DFT results

We ran DFT (r2SCAN) on La<sub>4</sub>CoRh [C2/m, monoclinic] and found that its RMS Fermi velocity is 3.73 ×10⁵ m/s and its spin polarization P of the electric current is 9 %. When SrLa<sub>2</sub>Ni [R3m, rhombohedral] is calculated with DFT (r2SCAN), the RMS Fermi velocity is 2.94 ×10⁵ m/s and the spin polarization P of the electric current is 6 %.